First-principles data

compound	space group	case	functional	remark	result
molybdenite (MoS2)	P63/mmc	Sn(Mo)	r2SCAN+rVV10	-	Bader charge of the Sn atom (defect charge -1) 1.62 e; Bader charge of the Sn atom (defect charge -2) 1.64 e
(001) surface of SnF4	-	top Sn atom (originally bonded to 6 F) carrying 1 H (the surface has 1 F fewer), 1.65 nm² supercell	r2SCAN+rVV10	a state may be metastable	Bader charge of the Sn atom 2.50 e; outward displacement of the Sn atom 0.13 Å; length of the Sn atom's shortest bond to the surface 2.07 Å; number of the Sn atom's remaining bonds to the surface 4
surface-fluorinated rutile-type SnO2(110) with an areal F density of 9.3 nm⁻²	-	top Sn atom (originally bonded to 5 O and 1 F) carrying 4 Cl (the surface has 4 F fewer), 1.29 nm² supercell	r2SCAN+rVV10	a state may be metastable; sensitive to the slab's thickness	Bader charge of the Sn atom 2.18 e; total Bader charge of the ligands -2.02 e; outward displacement of the Sn atom 2.47 Å; length of the Sn atom's shortest bond to the surface 2.03 Å; number of the Sn atom's remaining bonds to the surface 1
monoclinic As2Te3	-	Sn(Te), Wyckoff position 4i, 3-fold coordinated by As, average bond length 2.80 Å	r2SCAN+rVV10	-	Bader charge of the Sn atom (defect charge 0) 0.59 e; Bader charge of the Sn atom (defect charge -1) 0.58 e; Bader charge of the Sn atom (defect charge -2) 0.47 e
ordered In0.75Al0.25As	P-43m	Sn(As), ordered alloy	r2SCAN+rVV10	this charge state isn't settled	Bader charge of the Sn atom (defect charge +1) -0.51 e
ordered Ge0.25Si0.75	P-4m2	Sn(Ge), ordered alloy	r2SCAN	may be far off, from a poor partition	Bader charge of the Sn atom (defect charge 0) 0.17 e
zeta-Nb2O5	-	Sn(Nb)	r2SCAN	-	Bader charge of the Sn atom (defect charge +1) 2.64 e; Bader charge of the Sn atom (defect charge -1) 2.65 e
rhombohedral AlLaO3	R-3c	Sn(Al)	r2SCAN	-	Bader charge of the Sn atom (defect charge +1) 2.62 e
fluorite CaF2	-	Sn(Ca)	r2SCAN	-	Bader charge of the Sn atom (defect charge +2) 2.84 e; Bader charge of the Sn atom (defect charge 0) 1.68 e; Bader charge of the Sn atom (defect charge -2) 0.29 e; Bader charge of the Sn atom (defect charge -3) -0.47 e; Bader charge of the Sn atom (defect charge -4) -1.17 e
2H-WS2	-	Sn(W)	r2SCAN+rVV10	this charge state isn't settled	Bader charge of the Sn atom (defect charge 0) 1.61 e
InP	-	Sn(P)	r2SCAN+rVV10	this charge state isn't settled	Bader charge of the Sn atom (defect charge +1) -0.17 e
cubic TiSrO3	-	Sn(Sr)	r2SCAN	-	Bader charge of the Sn atom (defect charge +2) 2.47 e; Bader charge of the Sn atom (defect charge 0) 1.45 e
tetragonal TiPbO3	P4mm	Sn(Ti)	r2SCAN	this charge state isn't settled	Bader charge of the Sn atom (defect charge +2) 2.57 e
alpha-AlF3	R-3c	Sn on Al's site	r2SCAN	-	Bader charge of the Sn atom (defect charge +1) 2.92 e; Bader charge of the Sn atom (defect charge 0) 2.34 e; Bader charge of the Sn atom (defect charge -1) 1.72 e
As2Se3	C2/m	Sn(Se), Wyckoff position 4i, 3-fold coordinated by As, average bond length 2.64 Å	r2SCAN+rVV10	-	Bader charge of the Sn atom (defect charge 0) 0.66 e; Bader charge of the Sn atom (defect charge -2) 0.50 e
ZnTe	-	Sn(Zn)	r2SCAN+rVV10	-	Bader charge of the Sn atom (defect charge +2) 0.83 e; Bader charge of the Sn atom (defect charge +1) 0.73 e; Bader charge of the Sn atom (defect charge 0) 0.68 e; Bader charge of the Sn atom (defect charge -2) 0.35 e
C	Fd-3m	Sn(C)	r2SCAN	-	Bader charge of the Sn atom (defect charge 0) 1.78 e